compound; symmetry; system; functional; remark; volume per atom [Å³ per atom]
Sc2GaP; No. 63; ε_biax = +0.5% in the (001) plane; PBEsol; -; 18.9
Ir3In; No. 139; -; r2SCAN; -; 15.4
C2SbO3; No. 12; -; rVV10; doubtful: it relaxed to a cell whose proportions differ from the given one's by over 8%; 13.4
AgTlI4; No. 82; P = 3 GPa; r²SCAN+D3(BJ)-ATM; -; 35.1